We ran SevenNet-0 (machine-learned potential) on the (11-20) surface of CoPt3 (R-3m) (4.1 Å film) and found that its surface energy σ is 2.04 J m-2.

We ran DFT-r2SCAN on silver tetrathioarsenate (No. 31) and found that its conduction-band effective mass is 0.17 m_0.

When BaCa4Pd5 (No. 123) is calculated with DFT-r2SCAN, the unit-cell parameter a is 3.582 Å and the unit-cell edge length c is 17.81 Å.

We ran MS-PBEl on the (010) B5PAs2Sb2 surface (No. 44) (slab thickness = 5.2 Å) (remark: doubtful: it includes the strain energy of another functional's geometry) and found that its surface energy σ is 1.34 J m-2.

When MgRuCoSi (No. 216) is calculated with DFT-HSE06, the calculated band gap is 0.00 eV.

When Pd2Au7 (No. 162) is calculated with PET-OMAD-S (machine-learned potential), the incompressibility is 171 GPa.

When Hf4AuC2P (P-6m2) is calculated with DFT-r2SCAN, the unit-cell parameter a is 3.363 Å, the unit-cell edge length c is 12.89 Å, the crystal density is 12.71 g/cm3, the mean nearest-neighbour distance is 2.428 Å and the smallest interatomic separation is 2.317 Å.

We ran SevenNet-l3i5 (machine-learned potential) on Co7Ag5Cu2 (No. 156) and found that its ΔEf is 0.23 eV atom⁻¹.

When a neutral Si-on-Ge antisite defect in SnGe3Si2N8 (No. 166) (56-atom simulation cell) is calculated with DFT-HSE06, the calculated maximum bandgap in the neighbourhood of the Fermi energy is 2.564 eV and the calculated E_gap (HOMO-LUMO) is 2.564 eV.

When discandium carbide (No. 164) is calculated with DFT-HSE06 (remark: doubtful: it includes the strain energy of another functional's geometry), the ΔEf is -0.57 eV atom⁻¹.

We ran DFT-HSE06 on the (11-20) PdNi surface (No. 156) (slab thickness = 5.3 Å) and found that its calculated band gap is 0.00 eV.

When Se-site As (site 3 of 4) in W3MoS2Se4Te2 (No. 156) (1/12 substitution) is calculated with r2SCAN+D3(BJ), the unit-cell parameter a is 3.323 Å, the unit-cell edge length c is 26.12 Å, the average distance from the impurity site to the 3 nearest atoms is 2.524 Å and the change in average atomic volume is -0.546 %.